r²SCAN+rVV10 gives the reaction O-SiH2(NMe2)* + H2O → O-SiH2(OH)* + HNMe2 (co-reactant's ligand exchange; following O-H* + SiH2(NMe2)2 → O-SiH2(NMe2)* + HNMe2; the grafted Si is bonded to one O of the surface) on α-cristobalite SiO$_{2}$(101) surface with 4.9 single silanol groups/nm² (1.63 nm² cell) a Si–O interatomic distance for the new bond in the product structure of 1.67 Å and a H–O interatomic distance for the new bond in the product structure of 0.97 Å.
r²SCAN+rVV10 gives the reaction SiH3(NiPr2) → SiH3* + NiPr2* (dissociative adsorption) on bare ZrO$_{2}$(-111) (monoclinic) (1.33 nm² cell) a Si–O interatomic distance for the new bond in the product structure of 1.64 Å and a N–Zr interatomic distance for the new bond in the product structure of 2.47 Å.